Q: What does r2SCAN on HSE06 geometries give for C_B–Si_B in c-boron nitride (charge +1, spin 1/2, about Cs symmetry, nucleus: B with 4 N at 1.54 to 1.60 Å, 2.59 Å from the atom with the most spin, mean of 2 alike) (remark: this charge is never the stable one)?
A: The quadrupole coupling eQVzz/h of ¹¹B is -0.59 MHz and the net spin on the atom (in its Voronoi cell) is 0.010 electrons.